When SbGaO3 in No. 8 is calculated with r2SCAN+rVV10 (remark: doubtful: it includes the strain energy of another functional's geometry), the formation energy per atom is -1.76 eV per atom. We ran HSE06 hybrid DFT on GdAu2Mg in No. 225 and found that its formation energy per atom is -0.72 eV per atom. When Y2CoPt3Si4 in P-4m2 is calculated with GGA-PBEsol, the formation energy per atom is -1.08 eV per atom. When NaNbWO6 in P-421m is calculated with r2SCAN meta-GGA, the formation energy per atom is -2.58 eV per atom. When MnGeS4 in No. 12 is calculated with MS0 (remark: doubtful: it includes the strain energy of another functional's geometry), the formation energy per atom is -0.48 eV per atom. We ran GGA-PBEsol on Pt7Si in No. 225 and found that its formation energy per atom is -0.19 eV per atom. When Pd2AgCu2In in No. 187 is calculated with RPA@r2SCAN, the formation energy per atom is -0.19 eV per atom. We ran DFT-LDA on Mo3B4 in Immm (remark: doubtful: it includes the strain energy of another functional's geometry) and found that its formation energy per atom is -0.47 eV per atom. We ran PET-OMat-S (machine-learned potential) on BaSiTe3 in No. 12 and found that its formation energy per atom is -0.73 eV per atom. When HgMg2S2Se in P3m1 is calculated with GGA-PBEsol, the formation energy per atom is -0.96 eV per atom. When InSbSe2 in No. 166 is calculated with HSE06 hybrid DFT (remark: doubtful: it includes the strain energy of another functional's geometry), the formation energy per atom is -0.27 eV per atom. When Hf2AlO in No. 194 is calculated with r2SCAN meta-GGA, the formation energy per atom is -1.42 eV per atom. When Ta2Ge in No. 139 is calculated with MS-B86bl, the formation energy per atom is -0.20 eV per atom. We ran SCAN+rVV10 on Ca3SeO6 in No. 148 and found that its formation energy per atom is -2.48 eV per atom. We ran HSE06 hybrid DFT on Au6PbBi in No. 25 and found that its formation energy per atom is 0.00 eV per atom. We ran rVV10 on CaH2Se2 in No. 164 and found that its formation energy per atom is -0.74 eV per atom. When ordered CdSe0.2Te0.8 in No. 119 is calculated with DFT-LDA (remark: doubtful: it includes the strain energy of another functional's geometry), the formation energy per atom is -0.38 eV per atom. We ran HSE06 hybrid DFT on RbNa2Bi in No. 63 (remark: doubtful: it includes the strain energy of another functional's geometry) and found that its formation energy per atom is -0.42 eV per atom. When Ti3SSe3Te2 in No. 156 is calculated with DFT-LDA (remark: doubtful: it includes the strain energy of another functional's geometry), the formation energy per atom is -1.05 eV per atom. We ran r2SCAN meta-GGA on Fe2Pt3Pd7 in No. 12 and found that its formation energy per atom is -0.16 eV per atom. We ran SevenNet-0 (machine-learned potential) on Mg3Pb4S3Se4 in R3m and found that its formation energy per atom is -0.84 eV per atom. When Y2Rh6Al3B in No. 187 is calculated with HSE06 hybrid DFT, the formation energy per atom is -1.01 eV per atom. When BaBi2 in No. 227 is calculated with BLYP, the formation energy per atom is -0.50 eV per atom. When Ti2CoPd in No. 123 is calculated with RPA@PBEsol (remark: doubtful: it includes the strain energy of another functional's geometry), the formation energy per atom is -0.42 eV per atom. We ran optB86b-vdW on C48H20I4 in No. 2 (remark: doubtful: it includes the strain energy of another functional's geometry) and found that its formation energy per atom is 0.05 eV per atom. When Fe2InTaO6 in No. 146 is calculated with DFT-LDA (remark: doubtful: it includes the strain energy of another functional's geometry), the formation energy per atom is -1.96 eV per atom. When Cd3HgSe2Te2 in No. 38 is calculated with GGA-PBEsol, the formation energy per atom is -0.38 eV per atom. We ran SCAN on TiNi4Sn3 in I4/mmm (remark: doubtful: it includes the strain energy of another functional's geometry) and found that its formation energy per atom is -0.19 eV per atom. As measured, KO3Br (R3m) has a formation enthalpy of -84.3 kcal/mol. When KO3Br in P21/m is calculated with DFT-LDA (remark: doubtful: it includes the strain energy of another functional's geometry), the formation energy per atom is -0.86 eV per atom. We ran SCAN+rVV10 on Sb2PBi in No. 122 (remark: doubtful: it includes the strain energy of another functional's geometry) and found that its formation energy per atom is 0.26 eV per atom. When Cs2NpI6 in No. 225 is calculated with MACE-MPA-0+D3(BJ) (machine-learned potential), the formation energy per atom is -1.46 eV per atom. When Sn3Ge4SeTe6 in C2/m is calculated with GGA-PBEsol, the formation energy per atom is -0.17 eV per atom.